First-principles data

Ba$_{2}$OBr$_{2}$ in Cmmm, No. 65 by PBE -> static dielectric constant 13.3
HfSi$_{5}$N$_{8}$ in I$\bar{4}$, No. 82 by PBEsol -> static dielectric constant 14.3
HfSnS$_{4}$ in P$\bar{3}$m1, No. 164 by PBE+D3(BJ) -> static dielectric constant 22.3
LaScO$_{3}$ in P3m1, No. 156 by PBEsol -> static dielectric constant 23.6; vs experiment: LaScO3 (Pnma): static permittivity 30 (298 K)
sulvanite-type Cu3TaSe4 in P-43m by r2SCAN+D3(BJ) -> static dielectric constant 7.1
In$_{3}$BP$_{4}$ in P$\bar{4}$3m, No. 215 by PBEsol (remark: doubtful) -> static dielectric constant 16.2
zincblende BP, under biaxial strain of +1.5% in the (001) plane by r2SCAN+D3(BJ)-ATM -> static dielectric constant 8.8; vs experiment: unstrained BP (cubic, F-43m): static permittivity 11 (298 K)
InAlPAs in Pmm2, No. 25, at a pressure of 1.5 GPa by PBE (remark: doubtful) -> static dielectric constant 13.1
10H-SiC in P3m1, No. 156 by PBEsol -> static dielectric constant 10.6; vs experiment: SiC (phase not stated): static permittivity 10.1 (298 K)
HfSnO$_{4}$ in Cmmm, No. 65 by PBE -> static dielectric constant 17.9
SnZrSi2O8 in I-4m2, on the lattice of SnGeSi2O8 by PBEsol -> static dielectric constant 12.1
Li2WO4 in Fd-3m, -1.2% biaxial strain in the (001) plane by PBEsol -> static dielectric constant 9.9; vs experiment: unstrained Li2WO4 (R-3): static permittivity 5.5 (ceramic, at microwave frequency, sintered at 640 C)
ordered Sn$_{0.5}$Ge$_{2.5}$N$_{4}$ in I$\bar{4}$, No. 82 by PBEsol -> static dielectric constant 14.0
TiPdSn in F$\bar{4}$3m, No. 216, fixed HfPdSn cell by PBEsol (remark: doubtful) -> static dielectric constant 31.8
SnGe$_{2}$Si$_{3}$N$_{8}$ in Pm, No. 6, under biaxial strain of +1.2% in the (010) plane by PBE -> static dielectric constant 10.4
ordered AlAs$_{0.5}$P$_{0.5}$ in P$\bar{4}$m2, No. 115, uniaxial strain ∥ [110]: -1.5% by PBE -> static dielectric constant 10.9
NaH in Fm$\bar{3}$m, No. 225, uniaxial strain ∥ [001]: -2.4% by PBEsol -> static dielectric constant 9.3
ordered GaP$_{0.75}$As$_{0.25}$ in Amm2, No. 38 by r²SCAN -> static dielectric constant 11.8
InPS$_{4}$ in I$\bar{4}$, No. 82, under biaxial strain of +1.5% in the (100) plane, other dimensions fixed by PBEsol -> static dielectric constant 9.4
zincblende ZnO by PBE (remark: doubtful) -> static dielectric constant 11.6; vs experiment: ZnO (P63mc): static permittivity 8.8 (298 K)
Tl$_{3}$Br$_{2}$I in P$\bar{6}$m2, No. 187, uniaxial strain ∥ [0001]: +0.5% by PBEsol -> static dielectric constant 17.7
NaCl-type NaBr, under biaxial strain of -3.6% in the (001) plane, other dimensions fixed by AM05 -> static dielectric constant 6.2; vs experiment: unstrained NaBr (Fm-3m): static permittivity 6.44 (298 K, at 1.6 kHz)
rocksalt CaS by r²SCAN -> static dielectric constant 10.8; vs experiment: static permittivity 9.3
SnSi$_{13}$ in R3, No. 146 by PBEsol -> static dielectric constant 14.1
C2Si in P3m1, -3.6% biaxial strain in the (0001) plane, other dimensions held by PBE -> static dielectric constant 9.0
GaAl$_{2}$P$_{3}$ in P3m1, No. 156 by LDA -> static dielectric constant 11.1
RbMgBO$_{3}$ in P6$_{3}$/mmc, No. 194 by PBEsol -> static dielectric constant 9.3
S in P3$_{2}$21, No. 154, at a pressure of 1.5 GPa by PBE+D3(BJ) -> static dielectric constant 7.8; vs experiment: S (Fddd) at ambient pressure: static permittivity 4 (298 K)
RbMgScN$_{2}$ in P$\bar{4}$m2, No. 115 by LDA -> static dielectric constant 11.0
dolomite (CaMgC$_{2}$O$_{6}$), under biaxial strain of -1.2% in the (0001) plane by PBEsol -> static dielectric constant 7.8; vs experiment: unstrained CaMgC2O6 (dolomite, R-3): static permittivity 8
ordered Sn$_{0.25}$Si$_{0.75}$C in P$\bar{4}$3m, No. 215, uniaxial strain ∥ [111]: +1.6% by r²SCAN -> static dielectric constant 11.0
3R-WS2 in R3m, -0.75% biaxial strain in the (0001) plane by PBE+D3(BJ) -> static dielectric constant 11.7